{"compound": "SiSb4Te7", "space_group": "P-3m1", "system": "-1.2% biaxial strain in the (0001) plane", "method": "HSE06 hybrid DFT", "calculated VBM–CBM gap [eV]": 0.5}
{"compound": "Zn4CdS2Se3", "space_group": "Imm2", "method": "r²SCAN+rVV10", "volume per atom [A^3/atom]": 22}
{"compound": "InTlF2", "space_group": "Amm2", "method": "r2SCAN meta-GGA", "formation energy from the elements [eV atom⁻¹]": -1.8}
{"compound": "GaAlZn2Ag2Te6", "space_group": "P1", "method": "r²SCAN+D4", "average electron effective mass [m_e]": 0.12}
{"compound": "15R-SiC", "space_group": "R3m", "system": "under uniaxial strain of +0.8% in the [1-100] direction", "lab value": "unstrained SiC (15R, R3m): electron mass = 1 m_e", "method": "DFT (PBEsol)", "average electron effective mass [m_e]": 0.34}
{"compound": "CuMo4Ti", "space_group": "F-43m", "method": "MACE-MPA-0 (machine-learned potential)", "bulk modulus B [GPa]": 154}
{"compound": "AlLi7", "space_group": "P-1", "method": "HISS", "bulk modulus B [GPa]": 19}
{"compound": "CS2", "space_group": "Pbcn", "method": "r²SCAN+D3(BJ)", "remark": "doubtful", "average electron effective mass [m_e]": 1.38}
{"compound": "PdTiSi", "space_group": "P-62m", "method": "MACE-MPA-0 (machine-learned potential)", "lowest optical phonon frequency at Γ (imaginary shown as negative) [1/cm]": 104.3}
{"compound": "Ba2I3Br", "space_group": "P-3m1", "method": "HSE06 hybrid DFT", "volume per atom [A^3/atom]": 41}
{"compound": "TaOF2", "space_group": "P4/mmm", "method": "DFT (PBEsol)", "calculated VBM–CBM gap [eV]": 0.0}
{"compound": "C12H8AgN5S3", "space_group": "C2", "method": "rVV10", "remark": "doubtful: it relaxed to a cell whose proportions differ from the given one's by over 8%", "volume per atom [A^3/atom]": 13}
{"compound": "SrTeWO6", "space_group": "P3", "method": "HSE06 hybrid DFT", "average electron effective mass [m_e]": 2.04}
{"compound": "BiSe2", "space_group": "R-3m", "method": "HSE12s", "calculated VBM–CBM gap [eV]": 0.0}
{"compound": "C6Cl4S4", "space_group": "P2_1/c", "method": "r²SCAN+rVV10", "directionally averaged hole effective mass (harmonic mean) [m_e]": 2.814}
{"compound": "Mo2RhAl", "space_group": "P4/mmm", "method": "MACE-MPA-0 (machine-learned potential)", "volume per atom [A^3/atom]": 15}
{"compound": "O1-NiO2", "system": "initialized in the P-3m1 phase", "method": "r2SCAN meta-GGA", "remark": "doubtful: it includes the strain energy of another functional's geometry", "formation energy from the elements [eV atom⁻¹]": -0.8}
{"compound": "GeS2", "space_group": "P4_2/nmc", "system": "3 GPa", "method": "mTASK", "average electron effective mass [m_e]": 0.28}
{"compound": "Ga2Se3", "space_group": "P6_1", "system": "in the Ga2S3 lattice", "method": "DFT (PBEsol)", "directionally averaged hole effective mass (harmonic mean) [m_e]": 0.293}
{"compound": "NiNb2As", "space_group": "P2_1/m", "method": "r2SCAN meta-GGA", "Debye temperature ΘD from the average sound velocity [K]": 442.4}
{"compound": "B3NP2", "space_group": "P3m1", "method": "r2SCAN meta-GGA", "calculated lowest direct bandgap [eV]": 1.280}
{"compound": "AlRu4Nb2Ti", "space_group": "R-3m", "system": "R-3m ordered phase, 100% dissimilar pairs", "method": "DFT (PBEsol)", "density of electronic states g(E) within roughly 0.4 eV on either side of the Fermi level [states/eV per atom]": 0.561}
{"compound": "Sn5S2Se3", "space_group": "I4/mmm", "method": "DFT (PBEsol)", "volume per atom [A^3/atom]": 25}
{"compound": "CO2", "space_group": "P4_2/mnm", "system": "0.5 GPa", "method": "HSE06+D3", "lowest optical phonon frequency at Γ (imaginary shown as negative) [1/cm]": 97.33}
{"compound": "MoBaH6", "space_group": "R-3m", "method": "r²SCAN-L", "density of electronic states g(E) within roughly 0.2 eV on either side of the Fermi level [states/eV per atom]": 0.142, "spin polarization near the Fermi level [%]": 11.65, "largest atomic spin magnetic moment [μB]": 2.218}
{"compound": "AlIrTcTa", "space_group": "P4_2/mmc", "method": "mBEEF", "remark": "doubtful: it includes the strain energy of another functional's geometry", "formation energy from the elements [eV atom⁻¹]": -0.8}
{"compound": "W10O29", "space_group": "P2/m", "system": "shear strain of +1.2% between the [001] and [010] directions", "method": "r2SCAN meta-GGA", "remark": "doubtful: the result may have an error that comes from the set-up or the analysis", "longest O–X distance (X = first-shell neighbor) [angstrom]": 2.229}
{"compound": "Zn4MgS3Se2", "space_group": "R3m", "method": "HSE12", "calculated lowest direct bandgap [eV]": 2.894, "directionally averaged hole effective mass (harmonic mean) [m_e]": 0.433}
{"compound": "SnPbSeTe", "space_group": "P2/m", "method": "vdW-DF2", "volume per atom [A^3/atom]": 36}
{"compound": "C7H16F3NO3S", "space_group": "P-1", "system": "1 GPa", "method": "r²SCAN+rVV10", "remark": "doubtful: the cell isn't fully relaxed", "directionally averaged hole effective mass (harmonic mean) [m_e]": 9.056}
{"compound": "TaCaO3", "space_group": "I4/mcm", "system": "in the SrTaO3 lattice", "method": "MS0", "density of electronic states g(E) within roughly 0.4 eV on either side of the Fermi level [states/eV per atom]": 0.290}
{"compound": "Fe3Cu3Co2", "space_group": "Pm", "method": "DFT (PBEsol)", "density of electronic states g(E) within roughly 0.2 eV on either side of the Fermi level [states/eV per atom]": 0.806, "spin polarization near the Fermi level [%]": -58.78, "largest atomic spin magnetic moment [μB]": 2.558}